zinc blende mercuric sulfide | rev-vdW-DF2 | E_form: -0.18 eV/atom [observed: formation enthalpy -53.6 kJ/mol (black, cubic)]
HfMoTa₂Si₄ (space group Pmmm) | HSE06 | E_form: -0.25 eV/atom